Crystal  System  Method  Remark  Energy change on moving the solute from a substitutional site in bulk CoSi to the most stable segregation site [eV]
Sb substituting for Si at the coincidence interface of B20 CoSi(001) with Ti-terminated TiN(111)  one solute atom per 1.15 nm², matched at 6:15 surface cells, rotated by 0°, TiN strained by 1.5% and -2.4%  RPBE  not checked against measurements; an idealized interface, with no sites tried inside the TiN; the interface was relaxed in a higher electronic state  -1.34
C substituting for Si at the B20 CoSi(001)/O-terminated α-quartz SiO$_{2}$(0001) coincidence interface  solute coverage 1 atom per 1.54 nm², 8:7 coincidence cell, 0° rotation, SiO$_{2}$ strained 2.9% and 1.8%  GGA-PBEsol  not checked against measurements; an idealized interface, with no sites tried inside the SiO2; the partner has distorted; the host has moments that may be an artifact; the interface was relaxed in a higher electronic state; the solute relaxes over 1 Å off that site  -1.56